Calculated properties

According to CHGNet 0.3.0 (machine-learned potential), L12 AuCu3 [Pm-3m, no. 221] ([001] axis strained uniaxially by +3%) has a min. optical phonon freq. at Γ (imag. as negative) of 80.40 cm⁻¹.
According to PBEsol, A15 trivanadium silicide (+1% biaxial strain parallel to (111)) has a min. optical phonon freq. at Γ (imag. as negative) of 117.0 cm⁻¹.
At the MACE-MPA-0 (machine-learned potential) level, cubic aluminum arsenide ([111] axis strained uniaxially by +0.75%) shows a min. optical phonon freq. at Γ (imag. as negative) of 327.3 cm⁻¹.
At the PET-OMat-S (machine-learned potential) level, AgInCuSn [Pm] shows a min. optical phonon freq. at Γ (imag. as negative) of 35.66 cm⁻¹.